| Crystal | Symmetry | Case | Theory | Result |
|---|---|---|---|---|
| BaCuO$_{4}$Pb | I4mm | - | SevenNet-l3i5 (machine-learned potential) | energy of formation -1.23 eV per atom |
| Al$_{8}$Cu$_{2}$NiTi | P422 | ε$_{biax}$ = +1.2% in the (110) plane | PBEsol | lattice constant a 6.050 Å; lattice constant c 5.004 Å; density 4.077 g/cm³; mean distance to the nearest neighbour 2.521 Å; shortest distance from Cu to its first shell of neighbours 2.502 Å; longest distance from Cu to its first shell of neighbours 2.621 Å |
| BaO$_{9}$Sn$_{3}$Sr$_{2}$ | P4/mmm | - | PBEsol | energy of formation -2.32 eV per atom |
| GeO$_{8}$SiSn$_{2}$ | Cmmm | ε$_{biax}$ = +4.5% in the (001) plane | MACE-MPA-0 (machine-learned potential) | energy relative to the unstrained cell 38.29 meV/atom; mean in-plane stress, positive in tension 11.51 GPa |
| AlBGaN$_{3}$ | P3m1 | under 1.5 GPa pressure | PBE | lattice constant a 2.985 Å; lattice constant c 14.64 Å; density 4.396 g/cm³; mean distance to the nearest neighbour 1.739 Å; shortest distance from N to its first shell of neighbours 1.513 Å; longest distance from N to its first shell of neighbours 1.957 Å |
| GeNi$_{8}$Si$_{7}$ | Cm | ε$_{biax}$ = -1.6% in the (001) plane | r2SCAN | longest distance from Ge to its first shell of neighbours 2.689 Å; strain normal to the (001) plane 1.431 % |
| Al$_{2}$CaSi$_{2}$ | P$\bar{3}$m1 | - | vdW-DF-C09 | density of states within about 0.2 eV of the Fermi level 0.138 states/eV per atom |
| NbTe$_{4}$W | P$\bar{6}$m2 | ε$_{biax}$ = -3% in the (0001) plane | rev-vdW-DF2 | density of states within about 0.2 eV of the Fermi level 0.714 states/eV per atom; energy relative to the unstrained cell 21.84 meV/atom; mean in-plane stress, positive in tension -4.259 GPa |